Calculated properties

HSE06 on r2SCAN geometries predicts that an O atom (bonded to 3 Ga; 3.32 Å from the defect) at an O vacancy (charge 0; the missing O was bonded to 3 Ga; nearest metals Ga at 1.3 Å, Ga at 1.4 Å, Ga at 3.0 Å, Ga at 3.2 Å and Ga at 3.5 Å) in amorphous Ga-Zn oxide (Ga:Zn = 5:1) (remark: such values missed their lab check; a learned potential made the glass; includes a lasting rearrangement of the glass) has a ¹⁷O C_Q of 5.00 MHz. r2SCAN meta-GGA predicts that an O atom (bonded to 3 In and 1 Ga; 2.72 Å from the defect) at an O vacancy (charge +2; the missing O was bonded to 3 In; nearest metals In at 2.2 Å, In at 2.5 Å, In at 3.1 Å, Ga at 3.5 Å and In at 3.5 Å) in amorphous In-Ga-Zn oxide (In:Ga:Zn = 3:1:1) (remark: such values missed their lab check; a learned potential made the glass) has a ¹⁷O C_Q of 3.46 MHz and an EFG asymmetry parameter η of 0.35. LAK on r2SCAN geometries gives an O atom (bonded to 1 In and 2 Zn; 2.99 Å from the defect) at an O vacancy (charge +2; the missing O was bonded to 4 In; nearest metals In at 2.3 Å, In at 2.4 Å, In at 2.5 Å, In at 2.8 Å and Zn at 3.4 Å) in amorphous oxide of In and Zn in the atomic ratio 2:1 (remark: such values missed their lab check; a learned potential made the glass) a ¹⁷O C_Q of 5.73 MHz. HSE06 on r2SCAN geometries predicts that an O atom (bonded to 3 In at 2.06 to 2.20 Å) in amorphous oxide with a metal composition of In:Ga:Zn = 4:1:1 (quenched structure 5, no defects) (remark: such values missed their lab check; a learned potential made the glass) has a ¹⁷O C_Q of 5.31 MHz.